Crystal	Space group	Functional	Remark	Result
CH₅MnO₄P	Pnma, orthorhombic	r²SCAN+rVV10	-	electron effective mass 0.54 m_e
La₃IrBiO	P2₁/m, monoclinic	r²SCAN+rVV10	-	resistivity–mean free path product along the worst axis 68.0 ×10⁻¹⁶ Ω m²
Pd3AuBi6Sb2	R-3	r²SCAN+rVV10	-	C11 111 GPa; C12 71.9 GPa; C13 70.2 GPa; C33 116 GPa; C44 29.9 GPa; C14 7.9 GPa
Ba2MoO5	P1	r²SCAN	-	C44 23.8 GPa; C55 17.8 GPa; C66 36.5 GPa; C14 0.0 GPa; C15 0.6 GPa; C16 -0.1 GPa
V₄AuGeN₂	P-6m2, hexagonal	r²SCAN	-	electric field gradient (EFG) V_zz at germanium nuclei -19.3 ×10²¹ V/m²; quadrupole asymmetry parameter for germanium 0.00; magnitude of C_Q(Ge) 91.6 MHz; highest ν_NQR(Ge) 15.3 MHz; electric field gradient (EFG) V_zz at nitrogen nuclei -0.11 ×10²¹ V/m²; quadrupole asymmetry parameter for nitrogen 0.00
Au₂TaAl	P4mm, tetragonal	r²SCAN	-	Au–Al nearest-neighbor distance 2.68 Å; Ta–Al nearest-neighbor distance 2.81 Å; Au–Ta nearest-neighbor distance 2.86 Å
LuGaO₃	P6₃/mmc, hexagonal	r²SCAN	-	r²SCAN bandgap excluding SOC 3.01 eV
Lu₂GaSbO₇	Imma, orthorhombic	r²SCAN	-	⟨q_Bader⟩(Lu) 2.25 e; ⟨q_Bader⟩(Ga) 2.02 e; ⟨q_Bader⟩(Sb) 3.09 e; ⟨q_Bader⟩(O) -1.37 e
SrRh₂GeP	I4mm, tetragonal	r²SCAN	-	⟨q_Bader⟩(Sr) 1.43 e; ⟨q_Bader⟩(Rh) -0.40 e; ⟨q_Bader⟩(Ge) -0.17 e; ⟨q_Bader⟩(P) -0.47 e
NbCoAu	Cmcm, orthorhombic	r²SCAN	With all its spins parallel, the crystal lies 24 meV per spin above this order in r2SCAN, which is far more than in the model. So its spins don't follow the model, and none of these values can be relied on	Curie–Weiss temperature 265 K
Sc₂RhIr	Fm-3m, cubic	r²SCAN	-	CIELAB lightness 76; CIE 1976 a* coordinate 8; CIE 1976 b* coordinate 23; CIELAB chroma C* 24
GaVF₄	C2/c, monoclinic	r²SCAN+U	-	V–F nearest-neighbor distance 1.92 Å; Ga–F nearest-neighbor distance 2.22 Å
ordered InTe₀.₇₅Se₀.₂₅	Pmn2₁, orthorhombic	r²SCAN+rVV10	-	In–Se nearest-neighbor distance 2.59 Å; In–Te nearest-neighbor distance 2.78 Å
CuAuAl₂Te₄	Pmn2₁, orthorhombic	r²SCAN + SOC	-	spin-orbit-induced spin splitting in the valence band 0.00 meV; linear-in-k valence-band spin-splitting parameter 0.06 eV Å; conduction band spin-splitting energy 0.00 meV; conduction-band spin-splitting coefficient α 0.19 eV Å
Y₂NiSn₄	Amm2, orthorhombic	r²SCAN	-	reflectivity at 450 nm 50 %; reflectivity at 550 nm 53 %; reflectivity at 633 nm 56 %; reflectivity at 650 nm 56 %
Pd2Zn3Al2	C2/m	r²SCAN	-	hyperbolic bandwidth 0.00 eV; mean imaginary dielectric constant ε₂ due to interband transitions at wavelengths of 800 to 2500 nm 31
Sc5SiS5	C2/m	r²SCAN	-	⟨q_Bader⟩(Sc) 1.73 e; ⟨q_Bader⟩(Si) -1.82 e; ⟨q_Bader⟩(S) -1.37 e
CaScPt2Ga	I-4m2	r²SCAN	-	electric field gradient (EFG) V_zz at calcium nuclei 3.59 ×10²¹ V/m²; quadrupole asymmetry parameter for calcium 0.00; magnitude of C_Q(Ca) 3.54 MHz; highest ν_NQR(Ca) 0.759 MHz; electric field gradient (EFG) V_zz at scandium nuclei 2.06 ×10²¹ V/m²; quadrupole asymmetry parameter for scandium 0.00
Ba2Zn5Ge	Cmcm	r²SCAN	-	ε″ (interband, 0.5 eV) 79; ε″ (interband, 0.75 eV) 44; ε″ (interband, 1 eV) 38; ε″ (interband, 1.25 eV) 28; ε″ (interband, 1.5 eV) 23; ε″ (interband, 2 eV) 19
PtI3	C2/c	r²SCAN+rVV10	-	valence-band separation E_v1 − E_v2 0.01 eV
ScPdPtZn	I-4m2, tetragonal	r²SCAN	metallic, and in good metals electrons carry most of the heat	Wiedemann–Franz estimate of κ_e at T = 300 K 72 W/m·K; Pugh's ratio B/G 2.75; longitudinal speed of sound 4.60 km/s; shear wave velocity 2.28 km/s; average acoustic velocity 2.55 km/s; Θ_D 304 K; glass limit of κ_lat 0.81 W/m·K
Sc₄NCl₆	Pbam, orthorhombic	r²SCAN	-	⟨q_Bader⟩(Sc) 1.69 e; ⟨q_Bader⟩(N) -2.15 e; ⟨q_Bader⟩(Cl) -0.77 e
C₂H₈Li₂N₁₀O₃	P-1, triclinic	HSE06	-	computed energy gap 5.20 eV
Sr₂Ag₂IrO₆	C2/m, monoclinic	r²SCAN	-	electron effective mass m_n* (density of states) 4.8 m_e; electron effective density of states (Nc) at 300 K 2.6e+20 per cm³; energy of the next same-spin conduction band above the lowest conduction band 0.34 eV; m_h 2.1 m_e; effective hole mass for density of states calculations 2.2 m_e; effective density of states in the valence band at 300 K 8.2e+19 per cm³